{"formula": "monoclinic Ni2SiP4O14", "sg": "C2/c", "xc": "r2SCAN+U", "incompressibility [GPa]": 79}
{"formula": "ScNiPt2", "sg": "P4/mmm", "xc": "r2SCAN", "incompressibility [GPa]": 198}